{"formula": "Si–O bond cleavage in Si(OSiH3)3-OSiH3 (SiO2 cluster model) by HF2⁻ and NH4⁺ in aqueous solution", "case": "explicit solvation by 3 extra waters, 1 molar etchant in preassociated form, associative channel", "xc": "r²SCAN-D4/SMD//B3LYP-D4", "remark": "this method missed its lab check", "Gibbs energy barrier at 25 °C (largest rise from the reactants or any minimum reached first) [kJ/mol]": 52.5, "log10 of the Eyring rate per bond in s⁻¹ (25 °C, 1 mol/L of preassociated etchant)": 3.6}
{"formula": "breaking of the Ga-O bond by aqueous F⁻ in gallium silicate modeled as the cluster Ga(OH)2(H2O)-OSi(OH)3", "case": "3 additional explicit water molecules, 1 M etchant, alternative to the lowest pathway found, incoming group binds to the metal first", "xc": "r²SCAN-D4/SMD//B3LYP-D4", "remark": "this method missed its lab check; the metal has fewer neighbors than in many solids, so may react far more easily than its film; the metal may hold too few waters; ωB97M-V's barriers on metals are below measured ones; forms with a further bridge, which can be much lower, were left out", "Gibbs energy barrier at 25 °C (largest rise from the reactants or any minimum reached first) [kJ/mol]": 41.2}